Computed values

With PBE0, we obtain for a Sb_{P} center in orthorhombic RbPS3 in Immm (1 in every 8 substituted) a theoretical largest energy gap near the Fermi level of 3.414 eV and a theoretical energy separation between the highest filled and lowest empty states of 3.414 eV.
With rVV10, we obtain for Te substituting for Cl (site 2 of 2) in NiCl2 in P63mc (1 in 16) a total spin magnetic moment of the cell of 15 μB and a largest atomic spin magnetic moment of 1.487 μB.
With WC, we obtain for an Al_{B} center in orthorhombic Pd2B in Pnnm (1 in every 8 substituted) a N(E) within ~0.4 eV of EF of 0.275 states/eV per atom.
Calculations on tetragonal ScGeO in P4/nmm with vdW-DF-C09 yield a N(E) within ~0.2 eV of EF of 0.194 states/eV per atom.
Calculations on tetragonal OsCeSi3 (100) in I4mm (film thickness 8.3 Å) with HSE06 hybrid DFT (remark: doubtful: it includes the strain energy of another functional's geometry) yield a surface energy of 1.67 J/m2.
With DFT (PBEsol), we obtain for a V_{O}^{0} center in orthorhombic AuLaOS in Cmme (calculated in a cell of 32 atoms) (remark: doubtful: the moment doesn't fit the electron count, so bands are partly filled on this k-mesh) a total spin magnetic moment of the cell of 1.041 μB and a largest atomic spin magnetic moment of 0.038 μB.
With HSE06 hybrid DFT, we obtain for tetragonal CoFe3 in I4/mmm a largest atomic spin magnetic moment of 3.078 μB.
Calculations on orthorhombic Pd6Pt2V (100) in Fmmm (film thickness 7.7 Å) with DFT (PBEsol) yield a N(E) within ~0.2 eV of EF of 1.158 states/eV per atom.
With MGGAC, we obtain for a nanosheet of rhombohedral LaH2I in R-3m (2 ML) an E_vac − E_CBM of 3.86 eV.
Calculations on a B_{i}^{0} center in rhombohedral Zn3Mg4 in R-3 (calculated in a cell of 28 atoms) with r2SCAN meta-GGA yield a max. displacement of host atoms of 0.541 Å.
Calculations on an Al_{Si} center (site 4 of 5) in trigonal Sn3Si5 in P3m1 (5% Al doping) with DFT (PBEsol) yield a N(E) within ~0.4 eV of EF of 0.163 states/eV per atom.
Calculations on Y4BiTe3 in I4/mmm with DFT (PBEsol) yield a N(E) within ~0.4 eV of EF of 0.510 states/eV per atom.
With r2SCAN meta-GGA, we obtain for orthorhombic Lu2Te3 (010) in Fddd (film thickness 11.9 Å) an E_vac − E_CBM of 4.06 eV.
Calculations on a H_{O} center (site 1 of 4) in monoclinic ZnBa2O3 in C2/c (1 in every 12 substituted) with r2SCAN meta-GGA yield a substitution energy E_sub of 5.16 eV.
Calculations on orthorhombic AlGa3NP3 in Pmm2 with MS0 yield a theoretical largest energy gap near the Fermi level of 1.135 eV and a theoretical energy separation between the highest filled and lowest empty states of 1.135 eV.
With r2SCAN meta-GGA, we obtain for rhombohedral Sc2AsPO6 in R3m (remark: doubtful) a CBM effective mass of 3.08 m₀.